With DFT-r2SCAN, we obtain for Sr₂LaPtO₆ in P2₁/c, #14 (remark: may be too low, without LO-TO splitting) a highest lattice vibrational frequency of 693 cm⁻¹.